Computed values

r²SCAN+rVV10 predicts that a top Cu atom (originally bonded to 3 Cl) carrying 1 en (en = ethylenediamine) on CuCl (110) surface (1.60 nm² cell) (remark: the whole slab distorted, so it may not be the real surface) has a Bader charge of the Cu atom of 0.63 e, a total Bader charge of the ligands of 0.26 e, an outward displacement of the Cu atom of 0.51 Å, a length of the Cu atom's shortest bond to the surface of 2.26 Å and a number of the Cu atom's remaining bonds to the surface of 1.